First-principles data

Sr2Ru3O10 (space group P-1, triclinic) / HSE06 hybrid DFT / theoretical smallest direct band-gap energy Eg,dir 1.63 eV
AlAsO4 (space group Cmmm) / r2SCAN meta-GGA / me*[001] 0.28 mₑ / me* along a 0.30 mₑ / electron effective mass along the b axis 0.55 mₑ
Y6InS4 (space group Cmcm) / r2SCAN meta-GGA / product of resistivity and electron mean free path along the least favourable axis 63.4 ×10⁻¹⁶ Ω m²
Pt2FeAl (space group Pmmm, orthorhombic) / r2SCAN meta-GGA / heat of formation -0.68 eV/atom
CoCu2Al8 (space group C2/m, monoclinic) / r2SCAN meta-GGA / main component Vzz of the EFG tensor at Co -5.67 ×10²¹ V/m² / asymmetry parameter η of the Co EFG tensor 0.43 / absolute value of the nuclear quadrupole coupling constant of cobalt 57.6 MHz / max. NQR freq. (Co) 12.1 MHz / main component Vzz of the EFG tensor at Cu -1.00 ×10²¹ V/m² / asymmetry parameter η of the Cu EFG tensor 0.45
BaCa2MnSe4 (space group Cmcm, orthorhombic) / r²SCAN+rVV10 shifted to the HSE06 gap / theoretical absorption onset energy minus bandgap 0.67 eV / direct optical absorption onset E_onset at 10 μm⁻¹ 3.61 eV / α at 589 nm (direct transitions only) 0.00 per μm / ideal PCE at 0.5 μm absorber thickness (direct transitions only) 2.6 %
Rb3Bi2ScSe6 (space group C2/m, monoclinic) / r²SCAN shifted to the HSE06 gap with spin–orbit coupling / long-wavelength limit of the optical refractive index n∞ 2.89 / clamped-ion dielectric permittivity ε(∞) 8.36 / real part of the complex refractive index at 589 nm 4.28 / long-wavelength refractive-index anisotropy 0.419 / birefringence value (Δn) at λ = 589 nm 1.553 / direct optical absorption onset E_onset at 1 μm⁻¹ 1.96 eV
ScTi2TaC4 (space group I4/mmm, tetragonal) / r2SCAN meta-GGA / reflectance at 450 nm 43 % / reflectance at 550 nm 46 % / reflectance at 633 nm 45 % / reflectance at 650 nm 46 %
Ti2V3Mo4 (space group P-3m1) / r2SCAN meta-GGA / product of resistivity and electron mean free path along the least favourable axis 9.39 ×10⁻¹⁶ Ω m²
Cs3TiOF5 (space group I4mm, tetragonal) / HSE06 hybrid DFT / theoretical smallest direct band-gap energy Eg,dir 6.16 eV / theoretical band gap including spin-orbit coupling 6.15 eV
K2FeNp3O12 (space group P-1, triclinic) / r²SCAN+U / volume per atom 17.6 Å³ per atom
WTeSe3I (space group P-1, triclinic) / r²SCAN+rVV10 / average net Bader charge per W atom 1.22 e / average net Bader charge per Te atom 0.18 e / average net Bader charge per Se atom -0.34 e / average net Bader charge per I atom -0.38 e
Y5IrPd2 (space group Pbam) / r2SCAN meta-GGA / DOS at the Fermi level 0.74 per eV per atom
Y3RhGa3Ge2 (space group P-62m, hexagonal) / r2SCAN meta-GGA / product of resistivity and electron mean free path along the least favourable axis 38.5 ×10⁻¹⁶ Ω m²
Cs3HoEr2S6 (space group C2/m, monoclinic) / r²SCAN+rVV10 shifted to the HSE06 gap / n(589 nm, E ⊥ ab) 2.23 / n (E ∥ a, λ = 589 nm) 2.30 / nb(589 nm) 2.30
Tl2CuPa2S6 (space group C2/m, monoclinic) / r²SCAN+rVV10 shifted to the HSE06 gap / n (λ = 589 nm, E at 24° to a) 2.72 / refractive index (589 nm, nearly ⊥ ab plane) 2.85 / index of refraction at 26° to the b-axis for a wavelength of 589 nm 3.23
C2H6O2N4 (space group P21/c, monoclinic) / r²SCAN+rVV10 / average net Bader charge per C atom 1.55 e / average net Bader charge per H atom 0.46 e / average net Bader charge per O atom -1.26 e / average net Bader charge per N atom -0.84 e
Ni15CuZn4 (space group P4/mmm, tetragonal) / r2SCAN meta-GGA / product of resistivity and electron mean free path along the least favourable axis 10.9 ×10⁻¹⁶ Ω m² / transport spin polarization Pt 36 %
Dy3Sc2S7 (space group C2/m, monoclinic) / r2SCAN meta-GGA / L* value 50 / CIELAB red-green coordinate a* -3 / CIELAB b* -9 / CIE 1976 a,b chroma 9
RbGaCr2O8 (space group C2/m, monoclinic) / r2SCAN meta-GGA / electron effective mass along the b axis 2.7 mₑ / effective electron mass at 2° to the a direction 3.2 mₑ / electron effective mass me* at 2° from the (001) normal 26 mₑ
Sc6Sb5Te (space group C2/m, monoclinic) / r²SCAN+rVV10 / C46 19.4 GPa
Mg5AgGa4 (space group P4/mmm, tetragonal) / r2SCAN meta-GGA / plasma frequency ωp 8.56 eV / r.m.s. Fermi speed 13.1 ×10⁵ m/s / resistivity–mean free path product (ρλ) 9.25 ×10⁻¹⁶ Ω m² / ħω_p,min 7.76 eV / plasma frequency along the direction where it is highest 8.93 eV / product of bulk resistivity and mean free path (ρ0λ) along the optimal axis 8.65 ×10⁻¹⁶ Ω m²
Ce6Mg23C (space group Fm-3m, cubic) / r2SCAN meta-GGA / first-neighbor distance r(Ce–C) 2.63 Å / Mg–Mg nearest-neighbor distance 2.96 Å
LaPd4Zn6 (space group P-6m2, hexagonal) / r2SCAN meta-GGA / first-neighbor distance r(Pd–Zn) 2.55 Å / first-neighbor distance r(La–Pd) 3.25 Å